Simulation summary

compound, symmetry, case, theory, remark, ionization energy [eV]
Na2Er2B2TeO10, P21/c, (0 1 0) surface, r²SCAN, 4f levels left out, 5.84
orthorhombic Bi2SiO5, Cmc21, (3 1 0) surface, r²SCAN, -, 6.10
AgHg2AlSe4, I-42m, (0 0 1) surface, r2SCAN+rVV10, -, 5.61
β-InSe, -, (0001) surface, r2SCAN+rVV10, -, 5.94
defect chalcopyrite ZnIn2Se4, -, (1 0 0) surface, r2SCAN+rVV10, -, 6.08
Gd2TiO5, Pnma, (2 1 0) surface, r²SCAN, -, 6.41
Cu2TiSe3, C2/m, (2 0 -1) surface, r²SCAN, -, 5.31
Ba3Ca2Si2N6, C2/c, (1 1 -1) surface, r²SCAN, -, 1.94